DFT results

We ran DFT-HSE06 on Mg2PbSnSe4 [P2/m] and found that its mean distance from the Se site to its 6 nearest neighbours is 2.906 Å.
We ran DFT-r2SCAN on PbCdSn2Se4 [P2/m] and found that its mean distance from the Se site to its 6 nearest neighbours is 2.994 Å.
We ran DFT-r2SCAN on Na2ScTiSe4 [P2/m] and found that its mean distance from the Se site to its 6 nearest neighbours is 2.818 Å.
When Pb2SrCaSe4 [P2/m] is calculated with DFT-HSE06, the mean distance from the Se site to its 6 nearest neighbours is 3.079 Å.
When YScTl2Se4 [P2/m] is calculated with DFT-HSE06, the mean distance from the Se site to its 6 nearest neighbours is 3.059 Å.